Q: What does HSE06 hybrid DFT give for a carbon–vacancy defect pair (CSi–VSi) in zincblende Si0.5Ge0.5 (an ordered alloy, charge -1, spin 1/2, about Cs symmetry, nucleus: Ge with 1 C at 2.09 Å and 2 Si at 2.50 to 2.51 Å, 3.53 Å from the atom with the most spin) (remark: the ground state is unsure; may be spin-contaminated; rough, as it's sensitive to the k-mesh; the isotropic part lacks core polarization)?
A: The smallest-magnitude principal value of the ⁷³Ge hyperfine tensor is 139 MHz, the intermediate-magnitude principal value of the ⁷³Ge hyperfine tensor is 140 MHz and the principal ⁷³Ge HFCC of greatest magnitude is 174 MHz.

Q: What does HSE06 hybrid DFT give for a germanium-site vacancy (VGe) in tetragonal GeO2 (charge -3, spin 1/2, about C1 symmetry, nucleus: Ge with 6 O at 1.76 to 1.98 Å, 4.33 Å from the atom with the most spin) (remark: the isotropic part lacks core polarization)?
A: The smallest-magnitude principal value of the ⁷³Ge hyperfine tensor is 1.18 MHz, the intermediate-magnitude principal value of the ⁷³Ge hyperfine tensor is 1.19 MHz and the principal ⁷³Ge HFCC of greatest magnitude is 1.21 MHz.